Computed values

## Ti5VC3 (C2/m)
r2SCAN results
cell volume per atom: 12.7 A^3/atom

## (021)-oriented orthorhombic ZrGeSi surface (Cmcm, No. 63)
the study of adsorption in HSE06 (starting from r2SCAN's structures) results
hybrid-DFT (HSE06) adsorption energy for *H: -0.19 eV
hybrid-DFT (HSE06) adsorption energy for *N: -0.85 eV
E_ads(H) − E_ads(N) (HSE06): 0.65 eV